DFT results

Within SCAN, ZrTiS4 (Imma) (remark: doubtful: it includes the strain energy of another functional's geometry) is found to have a formation energy referenced to the Fd-3m phases of TiS2 and ZrS2 of 13.24 meV atom⁻¹.

Within HSE, ZrTi3S8 (R-3m) (remark: doubtful: it includes the strain energy of another functional's geometry) is found to have a formation energy referenced to the Fd-3m phases of TiS2 and ZrS2 of 9.847 meV atom⁻¹.